Simulation summary

HSE06 gives a neutral Rh-on-Si antisite in YRh4Si2 [P42/mnm] (28-atom cell) an electronic density of states near the Fermi level (within about 0.4 eV) of 0.470 states/eV per atom.